Computed values

MgZn3Se4 in P-43m, interstitial Ar, an ordered alloy | r²SCAN | minimum Ar–Mg interatomic distance in charge state 0: 2.46 angstrom